Simulation summary

Crystal, Space group, Case, Theory, Ionisation energy [eV]
As2S3, P-1, "2D sheet, 1 layer", PBEsol+D3(BJ), 5.4